* adsorbate-free Pt (111) facet, surface Pt atom (bonded to 9 Pt, and to C and Ni of the adsorbate; 0.2 Å above the adsorbate-free surface's top heavy atom; one of 2 alike) beside the adsorbed product of the step Ni(CO)4 → Ni(CO)3* + CO*, at a coverage of 0.94/nm²: RPBE ΔSCF on r2SCAN+rVV10 geometries (remark: its lab check passed, but had no case like this; the program warned about the relaxation's electronic state; the product may have lower forms) binding energy of the Pt 4f7/2 photoemission line (zero at the Fermi level, calibrated using one measured line) 71.81 eV, binding energy offset of the platinum 4f7/2 photoemission peak from the substrate's own peak 0.75 eV